{"compound": "hexagonal MoP", "method": "GGA-PBEsol", "resistivity from phonons at 300 K (in the basal plane) [μΩ cm]": 11.42, "resistivity from phonons at 300 K (along c) [μΩ cm]": 8.331, "electron-phonon coupling constant λ": 0.268, "electrons' mean free path at 300 K [nm]": 11.23}
{"compound": "cubic tantalum iron cobalt silicide (TaFeCoSi)", "space_group": "F-43m, No. 216", "method": "RPA@PBEsol", "remark": "doubtful: it includes the strain energy of another functional's geometry", "formation energy [eV per atom]": -0.33}
{"compound": "tetragonal strontium niobium nickel arsenide (SrNbNiAs2)", "space_group": "I-4m2, No. 119", "method": "SCAN+rVV10", "formation energy [eV per atom]": -0.75}
{"compound": "rhombohedral TeO3", "space_group": "R-3c, No. 167", "system": "+3% uniaxial strain along [0001]", "method": "r²SCAN+D3(BJ)", "lowest optical phonon at the zone centre (negative if imaginary) [cm⁻¹]": 219.5, "mean electronic relative permittivity": 4.639, "long-wavelength refractive index (mean over directions)": 2.154}
{"compound": "tetragonal magnesium cadmium oxide (Mg6CdO7)", "space_group": "I4/mmm, No. 139", "system": "on the lattice of Mg6ZnO7", "method": "HSE06", "calculated band gap [eV]": 3.27}
{"compound": "monoclinic Al2Ga3As3P2", "space_group": "Cm, No. 8", "system": "+0.75% shear strain between [001] and [010]", "method": "r²SCAN", "lowest optical phonon at the zone centre (negative if imaginary) [cm⁻¹]": 74.64}
{"compound": "monoclinic titanium bismuth oxide (Ti2Bi5O12)", "space_group": "C2/m, No. 12", "method": "LDA", "calculated band gap [eV]": 0.00}
{"compound": "tetragonal barium thallium vanadium oxide (Ba2TlVO6)", "space_group": "I4/m, No. 87", "system": "on the lattice of Ba2TlNbO6", "method": "SevenNet-0 (machine-learned potential)", "remark": "without LO-TO splitting", "highest zone-center phonon [cm⁻¹]": 672}
{"compound": "monoclinic sodium thallium indium bromide (Na2TlInBr4)", "space_group": "P2/m, No. 10", "system": "-3% uniaxial strain along [100]", "method": "GGA-PBEsol", "energy relative to the unstrained cell [meV/atom]": 1.273, "uniaxial stress, positive in tension [GPa]": -0.435}
{"compound": "rhombohedral ruthenium copper bismuth oxide (RuCuBi2O6)", "space_group": "R3, No. 146", "system": "at 4 GPa", "method": "PBEsol+SOC", "remark": "not the ground state; doubtful: the run may have ended in a false, metastable or unconverged electronic or spin state", "density of states within about 0.2 eV of the Fermi level [states/eV per atom]": 0.764, "largest spin moment on one atom [μB]": 0.006}
{"compound": "orthorhombic V2CSi", "space_group": "Pmn21, No. 31", "method": "HSEsol+SOC", "calculated band gap [eV]": 0.00}
{"compound": "Pb4Se3S", "space_group": "Cm", "method": "PET-OMat-S (machine-learned potential)", "bulk modulus [GPa]": 7}